Simulation summary

Task: estimate the LAK on r²SCAN geometries result for an In atom (bonded to 5 O at 2.07 to 2.24 Å) in amorphous In2O3 (defect-free, quenched sample 3) (remark: such values missed their lab check, which had only other elements; a learned potential made the glass).
Answer: ¹¹⁵In quadrupole coupling C_Q (eQV_zz/h) 310 MHz

Task: estimate the PBE0-D3(BJ) on r²SCAN+rVV10 geometries result for the reaction Hf-O + CH3OH → Hf-OCH3 + H-O of one molecule with one Hf-O bond in amorphous HfO2 (at one 2.4 Å bond picked for a low transition state, with the attacked Hf bonded to 6 O, and the leaving O to 4 Hf at angles of 88°, 122° and 132° to the bond) (remark: a learned potential made the glass; the attacked bond doesn't fully break).
Answer: calculated Γ-point band gap of the cell at the transition state 6.44 eV and calculated Eg(Γ) of the product cell 6.32 eV

Task: estimate the r²SCAN+rVV10 result for the (11-20) 180° domain wall in wurtzite LiI (armchair IDB, +3% biaxial strain in the c-plane) (remark: this method missed its lab check).
Answer: excess length normal to the domain wall 7 pm

Q: What does ωB97M-V//PBE0-D3(BJ) give for the gas-phase reaction Sc(acnac)3 → Sc(acnac)2 + acnac (acnac: 4-methylamino-3-penten-2-onato) (remark: not checked against measurements; the functionals disagree widely)?
A: The BDE_298 is 472.5 kJ mol⁻¹, the Gibbs free energy of reaction at 298 K and 1 bar is 404 kJ mol⁻¹, the Gibbs free energy of reaction at 500 K and 1 bar is 356 kJ mol⁻¹ and the Gibbs free energy of reaction at 700 K and 1 bar is 309 kJ mol⁻¹.

Task: estimate the RPBE//rev-vdW-DF2 result for BH* dissociation into B* and H* on Cl-covered Mo(110) (8.9 Cl atoms nm⁻²) (1.12 nm² of surface per periodic cell) (remark: the barrier may be too high, as the path starts above the reactants' lowest state; the layer rearranges into a higher form than its reference, and a lower one may exist).
Answer: transition-state energy relative to the adsorbed reactant 1.02 eV and transition-state destabilization relative to the clean surface, both energies referenced to the gas (positive = less stable) 1.52 eV

Task: estimate the r²SCAN+rVV10 result for a free-standing (100) film of 6 cation layers cut from rutile (P42/mnm) TiO2 (2×2 cell, with 5 H2O taken up on each face per 54 Å² cell) (remark: this method missed its lab check).
Answer: surface energy σ (mean of both faces, relative to the crystal and free H2O at 0 K) -0.5 J/m² and binding energy per adsorbed H2O relative to the pristine film (negative for favorable binding) -1.103 eV

Task: estimate the HSE06 ΔSCF on r²SCAN+rVV10 geometries result for a C atom (bonded to 3 H and Al, and to Al of the surface) of intact adsorbed AlMe2Cl on clean AlN(10-10) (adsorbed at a surface density of 1.08 × 10¹⁴ per cm²) (remark: its lab check passed, but had no case like this; at best metastable, as a reacted form is lower).
Answer: binding energy Eb of the carbon 1s level with respect to the vacuum level of the surface without adsorbates (calibrated to one measured line) 289.30 eV

Task: estimate the optB88-vdW//rev-vdW-DF2 result for a layer of adsorbed SiH3 on silicon-terminated NbSi2 (10-12) (1.53 nm² of surface per periodic cell) (remark: not checked against measurements; at best metastable in rev-vdW-DF2; lies above a mixture of thinner and denser layers in rev-vdW-DF2).
Answer: ΔEf per adsorbate at 9.1 nm^-2 vs. SiH4(g) and H2(g), mean -0.12 eV